Compound & Symmetry & Case & Functional & Result \\
\hline
pyrite-type PtSb2 & Pa-3 & (100) surface, ending in Sb over Pt & r²SCAN & shift of the outer Sb atoms toward the vacuum, relative to the slab midplane -0.13 Å \\
β-potassium tetrafluoroargentate(II) & - & (10-2) surface, K-terminated, with F and F beneath & r²SCAN & shift of the outer K atoms toward the vacuum, relative to the slab midplane -0.05 Å \\
scheelite-type barium molybdate(VI) & - & (101) surface, Ba-terminated, with O beneath & r²SCAN & shift of the outer Ba atoms toward the vacuum, relative to the slab midplane -0.28 Å \\
Hf2Ti2N3 & C2/m, no. 12 & (001) surface, Ti-terminated, with N beneath & r²SCAN & shift of the outer Ti atoms toward the vacuum, relative to the slab midplane -0.10 Å \\
uranium oxide selenide & P4/nmm, no. 129 & (113) surface, Se-terminated, with U beneath & r²SCAN & shift of the outer Se atoms toward the vacuum, relative to the slab midplane -0.14 Å \\
Sb2S & P-3m1, no. 164 & (0001) surface, Sb-terminated, with Sb and S beneath & r2SCAN+rVV10 & shift of the outer Sb atoms toward the vacuum, relative to the slab midplane 0.03 Å \\
Mg9Si5 & P63/m, no. 176 & (10-10) surface, terminated by 2 Mg, with Mg3Si3 beneath & r²SCAN & shift of the outer Mg atoms toward the vacuum, relative to the slab midplane -0.26 Å \\
Zr4NiP & P4/mcc, no. 124 & (100) surface, terminated by half a plane of P, with Zr beneath & r²SCAN & shift of the outer P atoms toward the vacuum, relative to the slab midplane -0.32 Å \\
MoGa4 & Im-3m, no. 229 & (100) surface, terminated by half a plane of Mo, with 4 Ga beneath & r²SCAN & shift of the outer Mo atoms toward the vacuum, relative to the slab midplane -0.07 Å \\
Na3YBr6 & P21/c & (10-1) surface, ending in Br over Br & r2SCAN+rVV10 & shift of the outer Br atoms toward the vacuum, relative to the slab midplane -0.07 Å \\
PtSe & P42/mmc & (101) surface, ending in Se over 2 Pt & r²SCAN & shift of the outer Se atoms toward the vacuum, relative to the slab midplane -0.12 Å \\
GdBe13 & Fm-3c, no. 226 & (110) surface, Be-terminated, with 2 Be beneath & r²SCAN & shift of the outer Be atoms toward the vacuum, relative to the slab midplane -0.19 Å \\
double perovskite NaCa2IO6 & - & (010) surface, O-terminated, with O beneath & r²SCAN & shift of the outer O atoms toward the vacuum, relative to the slab midplane -0.16 Å \\
YbCu & Pnma & (210) surface, ending in Cu over Yb & r²SCAN & shift of the outer Cu atoms toward the vacuum, relative to the slab midplane -0.20 Å \\
YNi4In & F-43m, no. 216 & (110) surface, terminated by half a plane of Ni, with YNi2In beneath & r²SCAN & shift of the outer Ni atoms toward the vacuum, relative to the slab midplane -0.33 Å \\
YbIrIn5 & P4/mmm & (001) surface, ending in half a plane of Ir over 2 In & r²SCAN & shift of the outer Ir atoms toward the vacuum, relative to the slab midplane -0.86 Å \\